Formula  Space group  Case  Functional  Remark  Result
vacant O site near the interface of (001)-oriented monoclinic HfO₂ on amorphous SiO₂  -  interface 2, depth 3.5 Å into a-SiO₂, 2 silicon neighbors  TASK  one site in one model; includes a wider rearrangement of the stack; the same calculation in HSE06 missed its lab check  (+2/0) charge transition level above the VBM of monoclinic HfO₂ 1.43 eV
wurtzite GaN with La on 16.7% of the cation sites  -  stress-free, one quasi-random Ga40La8N48 cell, lowest unconstrained path found for polarization reversal in 48 formula units  HSE06 on r²SCAN+rVV10 geometries  -  computed Eg (at the transition state) 2.43 eV
the gas-phase reaction Fe(nacnac)3 → Fe(nacnac)2 + nacnac  -  nacnac: N,N'-dimethyl-2,4-pentanediiminato  a collision-limit estimate on PBE0-D3(BJ)  not checked against measurements; the functionals disagree widely; a ground state's spin is unsure; at the collision or kT/h limit  log10 k∞ (s⁻¹), upper bound, 200 °C 13.0; log10 k∞ (s⁻¹), upper bound, 300 °C 13.1; log10 k∞ (s⁻¹), upper bound, 400 °C 13.1
gas-phase reaction [InH3]2 → 2 InH3  -  -  ωB97M-V//PBE0-D3(BJ)  not checked against measurements  dissociation enthalpy at 298 K 91.5 kJ/mol; ΔrG (298 K, 1 bar) 51 kJ/mol; ΔrG (500 K, 1 bar) 23 kJ/mol; ΔrG (700 K, 1 bar) -4 kJ/mol
CHNH₂ adsorbed on the Cu(111) surface  -  -  rev-vdW-DF2  -  sum of net atomic Bader charges over the adsorbate -0.04 e; adsorption-induced work function shift Δφ for a surface area of 0.9 nm² per adsorbate -1.15 eV; harmonic ν_max of the adsorbate 3482 cm-1
tungsten disilicide  I4/mmm, no. 139  [100](011) slip, d = 0.98 Å between the atomic planes on either side of the cut  r2SCAN meta-GGA  not checked against measurements  unstable stacking energy, atoms relaxed only perpendicular to the fault plane 2138 mJ/m²; position of the unstable stacking fault as a fraction of the slip vector (normal relaxation only) 0.5; ideal shear strength (atoms relaxed only normal to the slip plane) 23.12 GPa
germanium  -  substitutional arsenic atom, defects of charge +1 at 1 × 10²⁰ cm⁻³, no scattering by free electrons or holes  HSE06 (partly with r²SCAN force constants) + T-matrix and Boltzmann transport  the same calculation in r2SCAN missed its lab check on dopants that give free carriers  phonon thermal conductivity at 200 K 99.2 W/mK; phonon thermal conductivity at 400 K 46.9 W/mK; phonon thermal conductivity at 600 K 30.2 W/mK
non-crystalline HfF₄  -  reaction Hf* + F* + Ga(NMe2)3(g) → Hf(NMe2)* + GaF(NMe2)2(g) at a top Hf atom (originally bonded to 6 F), in-plane supercell area: 1.39 nm2  RPBE//r²SCAN+rVV10  not checked against measurements; one site of one small amorphous model  reaction energy of ligand uptake 0.28 eV
bare NiSi(010), in the setting Pnma, whose b is the shortest axis  -  surface Ni atom (bonded to 6 Si; 1.4 Å below the surface's top heavy atom; one of 4 alike)  RPBE ΔSCF on r²SCAN+rVV10 geometries  its lab check passed, but had no case like this; the thin slab distorts; the surface is metastable, as it has a lower form  Ni 2p3/2 binding energy shift relative to the substrate peak -0.24 eV
conversion of singlet octahedral [HfF(OH)₄(H₂O)]⁻ to singlet trigonal bipyramidal [HfF(OH)₄]⁻ in aqueous solution  -  H₂O(l) used to balance the equation  LC-ωPBE-D3(BJ)/SMD//B3LYP-D4 with no outer waters  not checked against measurements  ΔG° at 25 °C 4.9 kJ/mol
Mo₃Al  Pm3̄n, no. 223  O bound to the Mo vacancy  RPBE on rescaled r²SCAN geometries  not checked against measurements  log10 of the vacancy-to-host-atom ratio at which half of the oxygen is trapped at 100 °C -28.9; log10 of the vacancy-to-host-atom ratio at which half of the oxygen is trapped at 400 °C -16.3; log10 of the vacancy-to-host-atom ratio at which half of the oxygen is trapped at 800 °C -10.4
amorphous InGaZnO₄ quenched at 3 K/ps  -  O atom (neighbours Ga at 1.81 Å (which has 4 O), Zn at 2.01 Å (4 O), In at 2.13 Å (5 O); 2.88 Å from the defect) at an O vacancy (charge 0; the missing O was bonded to 1 In and 2 Ga; nearest metals Ga at 1.5 Å, Ga at 1.7 Å, In at 2.4 Å, In at 3.2 Å and Ga at 3.6 Å)  LAK with a full core hole on r²SCAN geometries  such values missed their lab check; a learned potential made the glass  chemical shift of the O K absorption edge onset vs. the same atom with the defect absent -0.21 eV; ΔE_centroid (O K-edge XAS, relative to the same atom without the defect) 0.01 eV
one Ca atom on unsupported monolayer 1H-MoS₂ with a 21.8° tilt boundary of pentagon-heptagon pairs, S-S bonded  -  -  rev-vdW-DF2 on r²SCAN+rVV10 geometries  the same calculation in r2SCAN+rVV10 missed its lab check  E_bind at the most favourable binding site, free-atom reference, positive when bound 3.84 eV; energy at the penetration transition state, referenced to the free atom -1.08 eV; energy relative to an adatom on the pristine sheet at its deepest site -2.49 eV; energy at the top of the pass-through path measured from the adatom state on the pristine monolayer 0.27 eV
organosilicate glass (SiCOH) with CH3/Si = 1 (Si₂₂C₂₂O₃₃H₆₆ model)  -  reaction Si-O + H2O → Si-OH + H-O of one molecule with one Si-O bond, attack at the Si of one SiO3C1 unit, 1.62 Å bond picked for low saddle-point energy, leaving O shared by 2 Si with a bridging angle of 152°  PBE0-D3(BJ) on r²SCAN+rVV10 geometries  not checked against measurements; the glass is a bond-switching model  relative energy ΔE of the reactant complex (free gas + empty glass = 0) -0.14 eV
gaseous Rh(C5Me5)⁻  -  quartet, anion of: (pentamethylcyclopentadienyl)rhodium  r²SCAN-D4//ωB97X-D3(BJ)  the doublet is spin-contaminated, so the true gap may differ much  electronic energy of the S = 1/2 state relative to the S = 3/2 state 0.42 eV
YCu₂Si₂  I4/mmm, no. 139  -  r²SCAN + Boltzmann transport  this method missed its lab check  ρa(295 K), phonon-limited 10.0 micro-ohm cm; ρc(295 K), phonon-limited 9.69 micro-ohm cm; phonon-limited electrical resistivity at 295 K, averaged over directions 9.89 micro-ohm cm
niobium  -  substitutional antimony atom  DFT (PBEsol)  this method makes the host too soft in shear; this method missed its lab check  formation energy sensitivity to equibiaxial tensile strain in the (110) plane, ∂E_form/∂ε -13 meV/%; strain derivative of the defect formation energy under uniaxial tension along [100] -8 meV/%
isolated neutral As–Ir atom pair  -  lowest potential curve found, separated-atom asymptote set to zero  scalar-relativistic PBE0  not checked against measurements  interaction energy at a separation of 0.8 Å 516.7 eV; interaction energy at a separation of 0.9 Å 316.5 eV
monoclinic P21/c HfO₂ doped with 18.8% Ge on the cation sites  -  fully relaxed, single Hf₂₆Ge₆O₆₄ SQS  HSE06 hybrid DFT  not checked against measurements; the monoclinic phase is strongly distorted  mean high-frequency relative permittivity 4.20
Ni adatom on free-standing single-layer 1H-MoS₂ under 6% biaxial tensile strain, with one S vacancy in the top face and one in the bottom face as close as possible  -  -  r²SCAN+rVV10  this method missed its lab check  E_bind at the most favourable binding site, free-atom reference, positive when bound 5.13 eV; energy of the Ni atom at its global minimum site, bulk Ni as reference -0.28 eV; energy relative to an adatom on the pristine sheet at its deepest site -1.56 eV
gaseous CF2CFOCF2CF2  -  -  ωB97M-V//ωB97X-D3(BJ)  not checked against measurements  adiabatic ionisation energy to the rearranged cation 8.00 eV
Sn-substituted HfO₂ with the tetragonal P42/nmc structure and an Sn cation fraction of 12.5%  -  fully relaxed, single Hf₂₈Sn₄O₆₄ SQS  DFT (PBEsol)  the same calculation in r2SCAN+rVV10 missed its lab check; the tetragonal cell is distorted, and is tetragonal only on average  total energy relative to the ferroelectric orthorhombic phase (Pca21) 55.9 meV per formula unit
tantalum  Im3̄m, no. 229  compressive loading in the [110] direction, uniaxial stress state  r2SCAN meta-GGA  -  relative volume change at 11.2% compressive strain -1.2 %; relative volume change at 12% compressive strain -1.0 %; relative volume change at 12.5% compressive strain -0.8 %; relative volume change at 13% compressive strain -0.6 %; relative volume change at 14% compressive strain -0.1 %
interstitial oxygen in amorphous indium zinc oxide (In:Zn = 1:5)  -  at a site where it rests at charge 0 as a peroxide ion, with O bonded to In at 2.13 Å, In at 2.44 Å, and O bonded to Zn at 1.97 Å, Zn at 2.07 Å, In at 2.22 Å, Fermi level at the conduction band minimum, against ½O2  HSE06 (relaxed in HSE06)  a learned potential made the glass; not checked against measurements, and a related check on crystals missed; one site in one model  formation energy in charge state 0 0.84 eV; formation energy in charge state -2 -1.14 eV
hcp Hf  P63/mmc  r2SCAN structure  PBEsol + Boltzmann transport with a constant mean free path  the same calculation in r2SCAN missed its lab check  ordinary low-field Hall coefficient RH for B ∥ a at 295 K (negative for electrons) -2.23 ×10⁻¹⁰ m³/C; initial slope dρ_H/dB of the ordinary Hall resistivity at 295 K for B ∥ c (negative if electron-like) 0.503 ×10⁻¹⁰ m³/C; 295 K ordinary Hall coeff. (low field, avg. over directions, − for electrons, + for holes) -1.32 ×10⁻¹⁰ m³/C
S atom adsorbed on the surface of a freestanding 1T-ZrS₂ monolayer  -  -  rev-vdW-DF2  not checked against measurements  binding energy of the free neutral atom to the sheet (positive if bound) 2.55 eV
subsurface interstitial H under the Ru/Si-terminated CsCl-type RuSi(110) surface  -  H areal density 1.4 nm⁻², energetically preferred site between 2.15 and 4.3 Å deep  rev-vdW-DF2  -  maximum displacement of the host atoms 0.18 angstrom; strain energy in the host matrix 0.38 eV
adsorbed H atom on CoSi(100) with mixed Co–Si termination  -  -  rev-vdW-DF2  -  nearest-neighbour H_ads–Co_surf distance 1.64 angstrom; nearest-neighbour H_ads–Si_surf distance 1.73 angstrom
Al₂O₃ (amorphous, surface OH: 7.2 nm⁻²)  -  band of the O-H stretch of hydrogen-bonded OH bonded to two Al (one mode per cell), slab model with a cell area of 1.1 nm²  r²SCAN+rVV10  such values missed their lab check in r2SCAN+rVV10; one small patch, and a learned potential made the glass; rough for a hydrogen-bonded group  anharmonic vibrational frequency in the Morse approximation 3190 cm-1
otherwise H-covered Si(001)-2×1  -  reaction SiH3Cl(g) → SiH3* + Cl* (dissociative adsorption) at neighbouring atoms of two dimers in one row (bare Si and bare Si), 2.36 nm² cell  transition-state theory on ωB97M-V//r²SCAN+rVV10  r2SCAN+rVV10 missed its lab check on barriers  log10 of the reaction rate per free site in s⁻¹ from the gas at 1 Torr and 400 °C 4.3; log10 of the reaction rate per free site in s⁻¹ from the gas at 1 Torr and 600 °C 3.9; log10 of the reaction rate per free site in s⁻¹ from the gas at 1 Torr and 800 °C 3.6; log10 of the reaction rate per free site in s⁻¹ from the gas at 1 Torr and 1000 °C 3.5
NO on Si-terminated h-MoSi₂(101̄1)  -  -  detailed balance with unit sticking on r²SCAN+rVV10//rev-vdW-DF2  the same calculation in rev-vdW-DF2 missed its lab check on binding energies; some starts fell apart, so it may be short-lived  log10(k_des/s⁻¹) at 200 °C -10.1; log10(k_des/s⁻¹) at 300 °C -5.3; log10(k_des/s⁻¹) at 400 °C -2.0
Cl⁺ fragment ion production via e⁻ + MoF₄Cl → MoF₄ + Cl⁺ + 2e⁻ in the gas phase  -  -  B2GP-PLYP-D3(BJ)//ωB97X-D3(BJ)  not checked against measurements  0 K thermochemical limit for the reaction 15.57 eV